Q: What does r2SCAN+rVV10 give for a surface Ga atom (bonded to 3 As, and to N of the adsorbate; 0.2 Å below the adsorbate-free surface's top heavy atom) beside intact adsorbed SiMe2(NMe2)2 on bare GaAs(110) surface (θ = 0.74 nm⁻²)?
A: The length of the shortest gallium–arsenic bond is 2.44 angstrom, the longest Ga–As bond length is 2.54 angstrom and the surface–adsorbate Ga–N bond length is 2.16 angstrom.

Task: estimate the r2SCAN+rVV10 result for non-polar orthorhombic (Pbcn) Hf0.5Zr0.5O2 with Sn on 6.25% of the cation sites (clamped to the polar phase's (001) plane at 0% biaxial strain, in its own lowest orientation, one quasi-random Hf15Zr15Sn2O64 cell).
Answer: volume per cation site 37.05 Å^3 and mean of the two in-plane normal stresses (positive in tension) 5.1 GPa

Task: estimate the r2SCAN-D4/SMD//B3LYP-D4 result for the Si–N bond-breaking reaction between H₃PO₄ and Si(NH₂)₂(OH)-NHSiH₃ (silicon nitride in the cluster approximation) under aqueous conditions (3 added explicit waters, c(etchant) = 1 mol/L, along the associative path) (remark: this method missed its lab check).
Answer: G_rel of the 3rd intermediate (adduct, T = 25 °C, zero at isolated reactants) -41.9 kJ mol⁻¹, free energy of TS4 (3 hydrogen transfers) relative to the isolated reactants at 25 °C -17.9 kJ mol⁻¹, ΔG(INT4) vs. separated reactants (adduct, 25 °C) -56.2 kJ mol⁻¹ and G(TS5, Si–N cleavage) − G(separated reactants) at 25 °C -28.0 kJ mol⁻¹

Q: What does PBE0-D3(BJ)/SMD//B3LYP-D4 with 12 explicit outer waters give for the reaction [Sn(C₂H₄NO₂)(OH)₃(H₂O)] + C₂H₅NO₂ ⇌ [Sn(C₂H₄NO₂)₂(OH)₂] + 2 H₂O in aqueous solution (ligand, in any protonation state: glycinate) (remark: not checked against measurements, and ωB97M-V/SMD's mean absolute error on binding constants is 2.5 log units)?
A: The log K_eq at 25 °C is 0.5.